First-principles data

MoRu (space group P-6m2), (11-20) surface, 4.1 Å film; revPBE (remark: doubtful: it includes the strain energy of another functional's geometry); surface formation energy 2.46 J m⁻²
ZrSnO4 (space group I41/amd); revPBE (remark: doubtful: it includes the strain energy of another functional's geometry); formation enthalpy -2.15 eV per atom
Mo1 N4 Nb1 Zr2 (space group Pmm2), neutral H interstitial defect (H_i), pure-element reservoirs, 32-atom supercell; PET-MAD-S 1.6 (machine-learned potential); defect formation energy 0.77 eV
Ga3As2N (space group I-4m2); MACE-MPA-0 (machine-learned potential); average volume per atom 19.1 Å3/atom